1. ordered Ta1.5Nb3.5Pd8 (space group Pmmm, no. 47): r2SCAN atomic volume 15.8 Å3/atom
2. WRe2Fe2CoP3 (space group Pnma, no. 62), (110) surface plane: r2SCAN WF 4.49 eV
3. La10C2O3N5 (space group C2/m, no. 12): r²SCAN+rVV10 formation energy per atom -1.80 eV/atom
4. Zr3Pd3CdAs2 (space group Imm2, no. 44): r²SCAN+rVV10 crystal density 8.02 g/cm^3, formation energy with respect to competing phases 241 meV per atom, energy of cohesion 5.04 eV/atom
5. Sb2SBr4 (space group P1): r²SCAN+rVV10 crystal density 4.62 g/cm^3, energy of cohesion 2.64 eV/atom
6. Ba2BeSiO2N2 (space group Pmna), (010) surface: r²SCAN+rVV10 depth of the valence band maximum below the vacuum level in semilocal DFT 3.57 eV, electron affinity χ from a semilocal functional -0.03 eV
7. Pt3Au (space group P-3m1, no. 164): r2SCAN (remark: the magnetic order is undecided) maximum local moment m_max 0.34 Bohr magnetons, μ0M 0.13 T, absolute spin polarisation at the Fermi level 18 %, energy by which FM order is favored over the best competing order 1 meV per magnetic atom
8. MgZrS2 (space group P63/mmc, no. 194): r2SCAN calculated band gap volume deformation potential 0.03 eV, band gap pressure coefficient -0.3 meV per GPa, calculated change in the minimum direct gap per unit volumetric strain -1.47 eV
9. SrBe2N2 (space group I4/mcm, no. 140): HSE06 calculated minimum direct band gap 3.18 eV
10. Mg16Hf15RuN32 (space group P-4m2, no. 115): r²SCANh formation energy per atom -1.60 eV/atom
11. nordenskiöldine (CaSn(BO3)2): r²SCAN+rVV10 crystal density 4.21 g/cm^3, energy of cohesion 6.22 eV/atom [experiment: density = 4.2 g/cm³ (nordenskioldine, dolomite type, measured specific gravity)]
12. α-PbO2-type germanium oxide (space group Pbcn, no. 60), gap: HSE06: the Bethe-Salpeter equation (on r²SCAN's bands) BSE-calculated electron–hole binding energy of the lowest-lying spin-singlet exciton 0.192 eV, splitting between the lowest singlet and the lowest bright exciton 0.000 meV, energy difference ΔE between the first non-dark singlet state and the lowest singlet state 0.000 meV
13. Ag15Ge2P15N32 (space group P1, no. 1): r²SCANh calculated fundamental gap including spin–orbit effects 2.75 eV, crystal density 6.25 g/cm^3, formation energy with respect to competing phases 135 meV per atom
14. Rb2Zn2ThSeS4 (space group Cmcm, no. 63): DD-r²SCANH with spin-orbit coupling excess of the smallest direct bandgap over the fundamental bandgap at the DD-r2SCANH level 0.04 eV
15. ZrMo3N6 (space group Pmn21, no. 31): r2SCAN atomic volume 10.8 Å3/atom
16. Pt3GaSi5 (space group Imm2, no. 44): r2SCAN crystal density 9.11 g/cm^3, formation energy with respect to competing phases -4 meV per atom, energy of cohesion 5.31 eV/atom, electronic density of states at the Fermi level N(EF) 0.15 per eV per atom
17. Ti3Ir2Au2 (space group I4/mmm): r2SCAN formation energy per atom -0.71 eV/atom
18. Li2GeOSe2 (space group Cmc21, no. 36), (310) surface plane: r2SCAN E_surf 0.17 J m-2
19. NiMo2O7 (space group P-1, no. 2): r²SCAN+U+rVV10 shear elastic modulus 44 GPa, Young modulus 105 GPa
20. strontium metaborate (SrB2O4) (space group Pbcn, no. 60): HSE06 calculated minimum direct band gap 6.84 eV, crystal density 3.30 g/cm^3, formation energy with respect to competing phases 7 meV per atom
21. Ni3Mn3V4O16 (space group C2221, no. 20): r²SCAN+U calculated minimum direct band gap 2.04 eV
22. CaCdGe2N4 (space group Pc, no. 7): r²SCAN+rVV10 crystal density 5.50 g/cm^3, formation energy with respect to competing phases 5 meV per atom, energy of cohesion 4.37 eV/atom
23. Sn3Sb2Te3 (space group Pmn21, no. 31): r²SCAN+rVV10 formation energy per atom -0.20 eV/atom
24. ZnInAl4As5Te (space group Pc, no. 7): HSE06 HSE06 hole complexity factor 1.4, HSE06 hole effective mass along the lightest direction 0.44 mₑ, HSE06 hole effective mass along the heaviest direction 0.63 mₑ, minimum vertical separation between the two highest valence bands near the VBM (HSE06) 0.02 eV, assured hole Fermi surface complexity factor (HSE06) 1.4, assured hole density-of-states effective mass (HSE06) 0.69 mₑ
25. Ti6Mo2N9 (space group Immm, no. 71): r2SCAN (remark: the magnetic order is undecided) maximum local moment m_max 0.35 Bohr magnetons, μ0M 0.08 T, absolute spin polarisation at the Fermi level 42 %, energy by which FM order is favored over the best competing order 2 meV per magnetic atom
26. Li4CuGa2SbS8 (space group P-42m, no. 111): HSE06 with spin-orbit coupling SOC-induced band gap narrowing (HSE06) 0.01 eV
27. LaTa2O5N (space group Pnma, no. 62): HSE06 atomic volume 13.0 Å3/atom
28. ScNb2Al3 (space group Cmmm, no. 65), (100) surface plane: r2SCAN E_surf 1.65 J m-2
29. AlTi15O32 (space group Cm): r²SCAN+U (remark: the magnetic order is undecided) magnetization M 0.02 μB/atom
30. Na2Sn2W3O12 (space group I213, no. 199): derived from HSE06, and from the study of self-trapping (r²SCAN, with the carrier's self-interaction removed), with any spin-orbit correction calculated electron polaron level relative to the valence band maximum, with any spin-orbit correction to Eg 1.36 eV
31. TiCoGa5 (space group P4/mmm, no. 123), H interstitial: r2SCAN H binding energy (one added atom) -0.89 eV, effective volume of one added hydrogen atom 3.6 Å³, total magnetic moment of the cell with one extra H atom relative to the pristine cell 0.00 Bohr magnetons
32. Sr8PtBi5 (space group I-4), (121) surface: r²SCAN+rVV10 E_surf 0.64 J m-2